DFT results

Crystal & Symmetry & Theory & DOS near E$_{F}$ (about ±0.4 eV) [states/eV per atom] \\
\hline
Ni$_{5}$Sn$_{3}$ & Cmmm & GAM & 0.550 \\
Pt$_{2}$SrZn$_{3}$ & P6/mmm & hybrid DFT (HSE06) & 0.311 \\